Simulation summary

rev-vdW-DF2 gives CH$_3$C* → CH$_2$C* + H* on Ru(10$\bar{1}$5) (remark: not checked against measurements) a ΔE of reaction with adsorbates at infinite separation of -0.45 eV.
RPBE//rev-vdW-DF2 predicts that CHCHCHCHCHCH* → CHCHCHCH* + C$_2$H$_2$* on Mo(110) (remark: not checked against measurements) has a ΔE of reaction with adsorbates at infinite separation of -1.09 eV.
ωB97M-V//r²SCAN+rVV10 predicts that the reaction F* + HfCl4 → Cl* + HfFCl3 on a-SiO$_2$ with 4.1 F/nm² (slab cell with a surface area of 1.45 nm²) (remark: not checked against measurements; one patch of a glass that a learned potential made; the slab has a lower form) has a ΔE, separated reactants → adsorbed products of -0.09 eV, a reaction energy including product desorption, relative to the separated reactants of 0.32 eV and an E$_{des}$ of the gaseous product of 0.41 eV.
optB88-vdW//rev-vdW-DF2 gives the reaction cyclo[CCCH2CH2CH(O)CCHCH2]* → CCHCH2CCCH2CH2CHO* on Ir(211) (remark: not checked against measurements) a ΔE of reaction with adsorbates at infinite separation of -0.64 eV.